compound; symmetry; case; method; remark; result
TaRh3(0001) slab; P63/mmc; t_film = 8.8 Å; PBEsol+DMFT; -; theoretical band gap 0.00 eV
Ta2Nb4As3P3; Cm; Ge substituting for P (Ge_P) (next to 5 Nb and 1 Ta), on 1 of 9 sublattice sites; BEEF-vdW; -; electronic DOS in a window of about ±0.4 eV centered on the Fermi energy 0.316 states/eV per atom
MgLaPd2Al; P4/nmm; -; r2SCAN meta-GGA; -; "lattice parameter along the a axis 4.319 Å; c-axis lattice parameter 11.12 Å; crystallographic density D_x 6.456 g/cm^3; nearest-neighbor distance averaged over all atoms 2.725 Å; smallest interatomic separation 2.503 Å"
V2WMoTe8; P3m1; -; rVV10; doubtful: the moment doesn't fit the electron count, so bands are partly filled on this k-mesh; maximum spin magnetic moment on a single atom 1.028 Bohr magnetons